Q: What does B2GP-PLYP-D3(BJ)//ωB97X-D3(BJ) give for the dissociative attachment process e + SnCl3(NCO) → Cl + SnCl2(NCO)⁻ in the gas phase (remark: not checked against measurements)?
A: The thermodynamic energy threshold E_thr at 0 K is -0.71 eV.

Task: estimate the r2SCAN-D4/SMD//B3LYP-D4 result for the aqueous oxidation of the Si-H bond of Si(SiH3)F2-H (a cluster model of silicon) by HO2⁻ (3 further explicit waters, etchant at 1 mol/L, multistep oxidation) (remark: this method missed its lab check).
Answer: effective activation Gibbs energy at 25 °C (maximum rise above the lowest preceding minimum, reactants included) 20.1 kJ/mol and log10 of the per-bond transition state theory rate in s⁻¹ at 25 °C in 1 M etchant 9.3

Q: What does HSE06 on r2SCAN+rVV10 geometries give for ZrO2 in the monoclinic P21/c phase with cation-site fractions of 12.5% Gd and 6.25% Ti and a compensating O-site vacancy fraction of 3.12% (cell and ions relaxed to zero stress, single Zr26Gd4Ti2O62 SQS cell) (remark: not checked against measurements; the polar phase is strongly distorted)?
A: The energy above the polar orthorhombic phase (Pca2_1) is -30.4 meV per formula unit.

Task: estimate the CCSD(T)//ωB97X-D3(BJ) result for the gas-phase protolysis SiH(CH3)3 + HCl → SiCl(CH3)3 + H2 (remark: the same calculation in ωB97M-V missed its lab check on activation energies).
Answer: 298 K activation enthalpy for the singlet channel measured from the separated-reactant asymptote 135.3 kJ/mol

Q: What does ωB97M-V//ωB97X-D3(BJ) give for gaseous RuF(CO)4 (name: tetracarbonylfluororuthenium) (remark: not checked against measurements)?
A: The vertical ionization potential is 7.88 eV, the AIE is 7.46 eV, the EA (vertical) is 1.86 eV, the EA_ad is 2.49 eV and the anion vertical detachment energy is 3.55 eV.

Task: estimate the PBE0-D3(BJ)/SMD//B3LYP-D4 result for the wet-etch step in which HF in water breaks the Si-Br bond of SiH3-Br (associative attack at 1 molar etchant, with 3 more water molecules included explicitly) (remark: this method missed its lab check; the change with temperature is unreliable).
Answer: log10 of the per-bond transition state theory rate in s⁻¹ at 80 °C in 1 M etchant 7.9

Q: What does LAK on r2SCAN geometries give for an O atom (bonded to 3 In and 1 Ga; 3.61 Å from the defect) at an O vacancy holding one H (charge +1; as H on metal; the missing O was bonded to 1 In and 3 Zn; nearest metals Zn at 1.9 Å, Zn at 2.0 Å, In at 2.0 Å, Zn at 2.8 Å and Zn at 3.3 Å) in amorphous form of InGaZnO4 (remark: such values missed their lab check; a learned potential made the glass; includes a lasting rearrangement of the glass)?
A: The ¹⁷O quadrupolar coupling constant C_Q is -1.53 MHz.

Task: estimate the scalar-relativistic Hartree-Fock result for an isolated system of one neutral argon atom and one neutral barium atom (ΔE = E_pair − ΣE_atom, lowest electronic state identified) (remark: not checked against measurements).
Answer: interaction energy at a separation of 0.6 Å 1010.7 eV, interaction energy at a separation of 0.7 Å 618.0 eV, interaction energy at a separation of 0.8 Å 406.5 eV, interaction energy at a separation of 0.9 Å 279.9 eV, interaction energy at a separation of 1 Å 197.4 eV and interaction energy at a separation of 1.1 Å 138.8 eV

Q: What does r2SCAN+rVV10 give for a surface O atom (bonded to 3 Hf, and to Si of the adsorbate; 1.2 Å below the adsorbate-free surface's top heavy atom) beside reacted SiH3Cl (split into SiH3 (on Hf and O) and Cl (on Hf)) on hydroxylated m-HfO2(-111) slab with 2.3 singly coordinated and 2.3 bridge-bonded OH groups per nm² of surface (at a coverage of 0.76/nm²) (remark: other products may be lower)?
A: The shortest O–Hf bond is 2.24 Å, the longest O–Hf bond length is 2.34 Å and the substrate–adsorbate bond distance d(O–Si) is 1.83 Å.

Task: estimate the harmonic transition-state theory on RPBE//rev-vdW-DF2 result for the reaction MoH2Cp2* → MoH2(Cp)* + (Cp)* on Mo(110) precovered with 4.6 H per nm² (slab cell with a surface area of 1.75 nm²) (remark: may be too fast, as any rise to the separated fragments isn't counted).
Answer: log₁₀ of the forward rate constant k_f (s⁻¹) at 200 °C 11.0, log₁₀ of the forward rate constant k_f (s⁻¹) at 300 °C 11.4, log₁₀ of the forward rate constant k_f (s⁻¹) at 400 °C 11.6 and log₁₀ of the reaction probability per gas-surface collision at 300 °C, without blocking by the layer 0.0

Task: estimate the PBE0-D3(BJ)//ωB97X-D3(BJ) result for the dissociative attachment process e + HfCl3I → Cl + HfCl2I⁻ in the gas phase (remark: not checked against measurements).
Answer: thermodynamic energy threshold E_thr at 0 K 3.95 eV

Q: What does HISS give for Cr_Si in α-quartz SiO2 (net magnetization 2 μB (q = 0), 3 μB (q = -1))?
A: The total mass-weighted distortion ΔQ (0/-1) is 4.01 amu^½ Å and the max. atomic displacement, 0/-1 is 0.36 Å.

Task: estimate the PBEsol result for Zr_i in orthorhombic ZrSi2 (space group Cmcm) (remark: the same calculation in r2SCAN missed its lab check on diffusion in compounds; a lower path may exist).
Answer: migration barrier along c 0.50 eV, activation energy for diffusion along c (formation + migration), stoichiometric crystal at 300 °C 6.76 eV and transition-state energy for migration along the c axis, referenced to the unreconstructed defect 0.50 eV

Task: estimate the LC-ωPBE-D3(BJ)/SMD//B3LYP-D4 result for the aqueous cleavage of the Ga-O bond of Ga(OH)2(H2O)-OZn(OH)(H2O)2 (a cluster model of an oxide of In, Ga, Zn or Sn, such as IGZO or ITO) by oxalic acid (3 additional explicit water molecules, 1 M etchant, pathway in which the metal first binds the incoming group) (remark: this method missed its lab check; rough, as its top isn't a saddle; the metal has fewer neighbors than in many solids, so may react far more easily than its film; the metal may hold too few waters; ωB97M-V's barriers on metals are below measured ones; forms with a further bridge, which can be much lower, were left out).
Answer: effective activation Gibbs energy at 25 °C (maximum rise above the lowest preceding minimum, reactants included) 40.9 kJ/mol and log10 of the per-bond transition state theory rate in s⁻¹ at 25 °C in 1 M etchant 5.6

Task: estimate the transition-state theory on rev-vdW-DF2//r2SCAN+rVV10 result for the reaction H* + H* → H2(g) (recombinative desorption) at neighbouring atoms of two dimers in one row (Ge-H and Ge-H) on (001)-(2×1) surface of Si with a Ge surface layer one atom thick, clean away from the reaction site (in-plane supercell area 2.36 nm²) (remark: r2SCAN+rVV10 missed its lab check on barriers; a state with two lone dangling bonds may have a lower, spin-polarized form).
Answer: log10 of the rate constant in s⁻¹ from the start of the path at 400 °C 4.3, log10 of the rate constant in s⁻¹ from the start of the path at 600 °C 6.4, log10 of the rate constant in s⁻¹ from the start of the path at 800 °C 7.7 and log10 of the rate constant in s⁻¹ from the start of the path at 1000 °C 8.6

Q: What does ωB97M-V//ωB97X-D3(BJ) give for the gas-phase dissociation AlMe2Ph⁺ → AlMePh + CH3⁺ (remark: not checked against measurements)?
A: The dissociation energy D_0 is 4.82 eV.

Q: What does PBEsol (partly with r2SCAN force constants) + T-matrix and Boltzmann transport give for N_i in zinc-blende BP (1E20 defects/cc, defect charge +1, free-carrier scattering off) (remark: the same calculation in r2SCAN missed its lab check on dopants that give free carriers; from a small supercell, whose images affect the defect strongly)?
A: The lattice thermal conductivity κ_L at 200 K is 283 W/mK, the lattice thermal conductivity κ_L at 400 K is 132 W/mK and the lattice thermal conductivity κ_L at 600 K is 93.0 W/mK.

Task: estimate the r²SCAN result for Na_i in zinc-blende AlAs.
Answer: distance between Na and its nearest neighbor Al in the +1 charge state 2.63 Å

Task: estimate the r2SCAN+rVV10//rev-vdW-DF2 result for the reaction MoCl5(g) + 13/4 SiH2I2(g) → MoSi2(s) + 5/4 SiCl4(g) + 13/2 HI(g) (remark: this method missed its lab check, putting depositions too far uphill).
Answer: electronic energy change of the reaction, ΔE -0.66 eV, reaction free energy at 200 °C with each gas at 1 bar -2.63 eV, reaction free energy at 300 °C with each gas at 1 bar -2.98 eV and reaction free energy at 400 °C with each gas at 1 bar -3.34 eV

Q: What does optB88-vdW//rev-vdW-DF2 give for an adlayer of TaCp on Al-terminated Al3Ta(110) (1.4 nm² cell) (remark: not checked against measurements)?
A: The ΔE_f per adsorbate at 0.7 nm^-2 vs. Ta(s), CH4(g), H2(g), mean is 4.97 eV, the ΔE_f per adsorbate at 1.4 nm^-2 vs. Ta(s), CH4(g), H2(g), mean is 4.56 eV, the ΔE_f per adsorbate at 2.9 nm^-2 vs. Ta(s), CH4(g), H2(g), mean is 4.60 eV and the ΔE_f per adsorbate at 4.3 nm^-2 vs. Ta(s), CH4(g), H2(g), mean is 5.04 eV.

Task: estimate the HISS result for a Ga dangling bond (backed by three N) near the interface of SiO2 on the polar faces of Al0.25Ga0.75N (0.6 Å into the Al0.25Ga0.75N from interface 1, the metal face, (0001), of Al0.25Ga0.75N against SiO2, total charge 0, reaction: Ga• + H2 → Ga-H + H) (remark: one path at one site in one model; the H2 is bound to the site; the released atom ends up bonded, not free; not checked against measurements).
Answer: barrier for the forward reaction 1.38 eV, E_a,rev 1.29 eV and reaction energy 0.09 eV

Task: estimate the HSE06+D3(BJ)//r2SCAN+rVV10 result for a 4-atom Mo cluster on the bare, p(2×2)-reconstructed Si(100) surface with buckled dimers (lowest-energy structure found, unreacted with the surface) (remark: the same calculation in r2SCAN+rVV10 missed its lab check; an atom lies within the surface; a much lower form may have been missed; rests on an intact structure that is metastable against reacting with the surface; the program warned about an electronic state).
Answer: island binding energy per atom with respect to well-separated adatoms (> 0 if bound) 0.88 eV, E_b/n relative to isolated gas-phase atoms (positive = bound) 4.64 eV and splitting energy into 2-atom + 2-atom adsorbed clusters 0.75 eV

Q: What does vdW-DF2 give for MgCp2 adsorbed on bare Cu(111) (coverage 1.14 × 10¹⁴ cm⁻², molecular state) (remark: partly dissociated, with a bond stretched by over 18%; at best metastable, as a reacted form is lower in r2SCAN+rVV10)?
A: The shortest bond length between an Mg atom of the adsorbate and an Cu atom of the surface is 2.71 Å.

Task: estimate the dielectric-dependent range-separated hybrid r2SCAN result for Co_S in free-standing monolayer 2H-MoS2.
Answer: most stable charge state for E_F at midgap 0.00 e, upper limit of the stable charge-state range 1 e and minimum stable defect charge q_min -1 e

Q: What does r²SCAN give for interstitial Co in α-Al2O3 (space group R-3c) (in its lowest form at each charge) (remark: the supercell may bias an open shell's anisotropy; not checked against measurements)?
A: The minimum eigenvalue of the elastic dipole tensor P(q = +1), electron chemical potential at the VBM (positive for a defect that expands the host) is 11.3 eV, the intermediate principal value of the elastic dipole tensor (positive = expansive) for charge state +1, Fermi level at the VBM is 11.3 eV and the most positive principal value of the elastic dipole tensor for charge state +1, Fermi level pinned at the VBM (positive for an expansive defect) is 26.5 eV.

Task: estimate the optB86b-vdW on r2SCAN geometries result for Si solute in hexagonal Ru (space group P6_3/mmc) (remark: the same calculation in r2SCAN missed its lab check on differences between solutes).
Answer: equilibrium activation energy for diffusion by the vacancy mechanism, relative to its most stable site 4.34 eV

Task: estimate the HSE06-D3(BJ)//r2SCAN+rVV10 result for the etch step (*N)2(*NH)Si(OH) + HF(g) → (*N)(*NH)SiF(OH) + *NH (HF breaking the Si-N back bond (to *N)) on (0001) face of beta-Si3N4 carrying 6.0 NH2 and 6.0 NH groups per square nanometer (A_cell = 1.50 nm²) (remark: not checked against measurements).
Answer: adsorption energy ΔE_ads of the unreacted species (more negative = more strongly bound) -0.67 eV, ΔE_rxn from isolated reactants to product 0.24 eV and product energy relative to the separated reactants at the best site found 0.06 eV

Task: estimate the PBEsol result for B_C in 4H-SiC (space group P6_3mc) (4H, C(k) site, q = -1).
Answer: nearest-neighbor B–Si distance (4 Si atoms) 1.91 Å and spring constant along the B–Si axis for each of the 4 nearest Si atoms 13.7 eV/Å²

Task: estimate the ωB97M-V//PBE0-D3(BJ) result for the gas-phase reaction Mo(OEt)5 → Mo(OH)(OEt)4 + C2H4 (remark: not checked against measurements).
Answer: single-step enthalpy barrier at 298 K 230.1 kJ/mol, one-step activation free energy at 298 K and 1 bar 232 kJ/mol, one-step activation free energy at 500 K and 1 bar 232 kJ/mol and one-step activation free energy at 700 K and 1 bar 232 kJ/mol

Q: What does rev-vdW-DF2 give for SiICH2CHCH2 adsorbed on Si-terminated IrSi(011) (axes b < a < c)?
A: The Si-I bond length of the adsorbed species is 2.64 Å.

Q: What does rev-vdW-DF2 give for CH* → C* + H* on C-precovered Rh(111) (4.0 C atoms/nm²) (slab cell with a surface area of 1.01 nm²) (remark: not checked against measurements)?
A: The ΔE_rxn (species adsorbed separately) is 0.73 eV.

Q: What does LAK on r2SCAN+rVV10 geometries give for 2H-WS2:P (P63/mmc, 6.25% S-site substitution, [P] = 2.3×10²¹ cm⁻³) (layered bulk, neutral dopants in a periodic supercell, undoped r2SCAN+rVV10 lattice parameters, without SOC) (remark: the same calculation in HSE06 missed its lab check)?
A: The calculated ΔE_g (undoped host, same hole density, jellium background) is 0.006 eV, the hole effective mass from the plasma frequency (undoped host in jellium, same p) is 0.857 m₀ and the unscreened plasma energy E_p of the host crystal with the same hole density compensated by jellium instead of dopant ions is 1.92 eV.